Calculated properties

compound & space group & theory & remark & result \\
\hline
Co₂FeAl(110) [Fm3̄m] grown on SrSnO₃(001) [Pnma], coincidence cell 2 & - & r²SCAN+rVV10 & this method failed a lab check: work of separation & interfacial work of separation 2.32 J/m^2 \\
K(110) [Im3̄m]/Y₂Si₂O₇(110) [C2/m] Schottky contact & - & r²SCAN+rVV10 with HSE06 band edges & this method failed a lab check: a barrier's change between two metals on one substrate & Ec − EF at the interface 1.09 eV; EF − Ev at the interface 5.52 eV \\
HfZrSi & Fmmm & DFT (r2SCAN) & - & formation energy from the elements -0.81 eV/atom \\
ScS(100) [Fm3̄m] grown on Nb₃Ge(100) [Pm3̄n] & - & r²SCAN+rVV10 & - & interfacial work of separation 2.12 J/m^2; shortest interfacial contact distance 2.44 Å; Φ(film) − Φ(substrate) -0.869 eV \\
HoTl(100) [Pm3̄m] grown on NaCl(100) [Fm3̄m] & - & r²SCAN+rVV10 & this method failed a lab check: work of separation & interfacial work of separation 0.468 J/m^2 \\
I41md NbP(103) on Fm-3m CaS(100), fit 2 & - & r²SCAN+rVV10 & - & shortest interfacial contact distance 2.69 Å; interface dipole 1.33 eV \\
(114)-oriented LaErIr₂ surface & P4/mmm & DFT (PBEsol) & - & work function φ 3.09 eV \\
SrS(100) [Fm3̄m] on Cu₂HgSiTe₄(001) [I4̄2m] & - & r²SCAN+rVV10 with HSE06 band edges & - & VBO (film relative to the substrate) -1.58 eV; CBO (film relative to the substrate) 1.15 eV \\
MgO(100) [Fm3̄m] grown on Si₃N₄(101̄0) [P6₃/m] & - & r²SCAN+rVV10 & - & interfacial work of separation 2.19 J/m^2; shortest interfacial contact distance 1.67 Å; interface dipole -3.88 eV \\
Im-3m W(110) on Fd-3m Gd2Sn2O7(110) & - & r²SCAN+rVV10 & this method failed a lab check: work of separation & interfacial work of separation 1.51 J/m^2 \\
TaS₂(0001) [P6₃/mmc] grown on NiSi(001) [Pnma], coincidence cell 3 & - & r²SCAN+rVV10 & - & interfacial work of separation 1.35 J/m^2; shortest interfacial contact distance 2.19 Å; Φ(film) − Φ(substrate) 1.47 eV \\
GaAs0.5Sb0.5/In0.25Al0.75As0.75Sb0.25 on InP(001) & - & HSE06 with spin–orbit coupling & - & CBO (second layer relative to the first layer) 0.359 eV; VBO (first layer relative to the second layer) 0.489 eV; theoretical energy gap of the first layer 0.741 eV; theoretical energy gap of the second layer 1.59 eV \\
Pt(100) [Fm3̄m] grown on PbClF(001) [P4/nmm], coincidence cell 2 & - & r²SCAN+rVV10 & this method failed a lab check: work of separation & interfacial work of separation 0.792 J/m^2 \\
BaSe(100) [Fm3̄m] on KNdTe₂(101̄4) [R3̄m] & - & r²SCAN+rVV10 with HSE06 band edges & 4f levels left out & VBO (film relative to the substrate) -1.16 eV; CBO (film relative to the substrate) -0.0788 eV \\
NaMgZnAlS₄ & I4̄ & PBE0 & - & formation energy from the elements -1.30 eV/atom \\
RuTa/amorphous Al₂O₃ interface & - & DFT (r2SCAN) & a learned potential made the glass; this method failed a lab check: effective work function on HfO₂ & effective workfunction Φ_eff 4.01 eV \\